Simulation summary

| compound | space group | system | theory | remark | result |
|---|---|---|---|---|---|
| otherwise H-covered 4H-SiC(11-20) | - | reaction SiH3* → SiH2* + H* (decomposition of an adsorbed fragment; the group's H moves to a surface C atom that is bonded to its site) at two bonded surface atoms (Si-SiH3 and bare C), 1.07 nm² cell | RPBE//r²SCAN+rVV10 | not checked against measurements | reaction energy -0.51 eV |
| amorphous InGaZnO4 (cooled at 3 K/ps) | - | O atom (bonded to 3 In and 1 Ga at 1.88 to 2.31 Å), defect-free, quenched sample 5 | r²SCAN with semicore states | such values missed their lab check; a learned potential made the glass | quadrupole coupling C_Q of ¹⁷O 2.79 MHz |
| CO₂ adsorbed on hydroxylated α-cristobalite SiO₂(101) with 4.9 single Si–OH groups per nm² | - | coverage 0.61 per nm², intact | r²SCAN+rVV10 | - | deformation energy of the surface 0.08 eV; deformation energy of the adsorbate 0.00 eV; interaction energy of the deformed adsorbate and surface -0.40 eV; nonlocal dispersion term of the adsorption energy -0.10 eV; zero-point energy change on adsorption 0.03 eV; highest harmonic wavenumber of the adsorbate 2414 cm-1 |
| β-Si3N4(0001) with 6.0 NH2 and 6.0 NH per nm² | - | surface N atom (bonded to H and Si, and to Si of the adsorbate; donating an H bond to N; level with the adsorbate-free surface's top heavy atom) beside the adsorbed product of the step N-H* + SiH2(NHtBu)2 → N-SiH2(NHtBu)* + tBuNH2, coverage 0.67 per nm² | r²SCAN+rVV10 | the product may have lower forms | bond length N-H 1.02 Å; bond length N-Si 1.73 Å; bond length N-Si (to the adsorbate) 1.70 Å; hydrogen-bond length from H to its acceptor (donated to N) 1.99 Å |
| thermal ALD of Al3Ti on Al-terminated Al3Ti(110) from Ti(N(CH3)2)3Cp, then Al(CH3)3, then H2 | - | doses: 10 Pa for 2 s then 100 Pa for 10 s then 100 Pa for 10 s, with 5 s purges | a mean-field microkinetic model on RPBE//rev-vdW-DF2 (worse than guessing on published processes) | this model missed its lab check; the model has no sink for the precursor's carbon, so any that stays limits growth; saturation is unsure, as dense layers rebuild the surface; no growth of Al3Ti, with solid C favoured; that may be false, as this functional puts deposition too far uphill; the co-reactant alone keeps depositing its own metal; not yet steady | net Al growth per cycle (300 °C) 0.16 atoms/nm²; net Ti growth per cycle (300 °C) 0.00 atoms/nm² |
| a Si dangling bond (backed by three N) near the interface of Si3N4 on the polar faces of GaN | - | 1.0 Å into the amorphous Si3N4 from interface 2, the N face, (000-1), of GaN against Si3N4, total charge 0, reaction: Si-H + HF → Si-F + H2 | HISS | one path at one site in one model; not checked against measurements | forward barrier 2.15 eV; reverse barrier 2.01 eV; reaction energy (final less initial state) 0.15 eV |
| CH₃CH₂I adsorbed on the Ru(0001) surface with 1.9 preadsorbed EtCp ligands per nm² | - | 1.59 nm² cell | rev-vdW-DF2 | this method missed its lab check on clean surfaces; the clean surface's cell may differ in width | change in adsorption energy from the clean surface (positive if weaker) 0.20 eV |
| Al–Sc co-doped polar o-phase HfO₂ (Pca2_1) with Al on 3.12% and Sc on 3.12% of cation sites, compensated by vacancies on 1.56% of O sites | - | stress-free, one quasi-random Hf30AlScO63 cell, uniform polarization reversal with oxygen crossing the cation planes, through Pbcm | r²SCAN+rVV10 | not checked against measurements | switching barrier 178.6 meV per formula unit; energy of the reversed state relative to the start, with the dopants left in place 21.2 meV per formula unit; spontaneous polarization (half the charge switched along c) 72.7 μC/cm² |
| a shorted capacitor of wurtzite Zn0.67Mg0.33O (0001) between Nb-ended NbN(111) electrodes | - | 8 cation planes thick, ordered alloy with zigzag chains of the rarer cation, rock-salt NbN strained to fit the film, single domain, at the interface that the polarization points away from | r²SCAN+rVV10 | not checked against measurements; an interface reacted | distance from the film's outermost cations to the electrode's first plane 2.48 Å; buckling of the electrode's first plane 0.20 Å; Bader charge of the nearer half of the electrode 7.56 e/nm²; mean Bader charge of the film's outermost O -1.36 e; greatest height of the film's O beyond its outermost cations 1.70 Å |
| gaseous B(PH3) | - | name: (phosphine)boron | ωB97X-D3(BJ) | a ground state's spin is unsure | Hirshfeld charge on the B atom -0.23 e; Hirshfeld charge on the phosphine ligand 0.23 e; Hirshfeld spin population on the B atom 0.69; Hirshfeld spin population on the phosphine ligand 0.31 |
| zinc-blende GaP | F-43m | O on P's site next to interstitial H, in its lowest form at each charge | DFT-r2SCAN | not checked against measurements | lowest principal value of the elastic dipole (positive if it expands the crystal) (charge +2, Fermi level at the valence band top) 0.7 eV; middle principal value of the elastic dipole (positive if it expands the crystal) (charge +2, Fermi level at the valence band top) 6.6 eV; highest principal value of the elastic dipole (positive if it expands the crystal) (charge +2, Fermi level at the valence band top) 8.2 eV |
| clean (100)-oriented TiN surface | - | Hf atom (bonded to 4 Br, and to N of the surface) of intact adsorbed HfBr4, coverage 0.86 per nm² | PBEsol ΔSCF on r²SCAN+rVV10 geometries | its lab check passed, but had no case like this; its calibration, in a metal, may not carry over; less sure for a transition metal in a compound | core-level Hf 4f7/2 binding energy (from the Fermi level, calibrated to one measured line) 15.68 eV |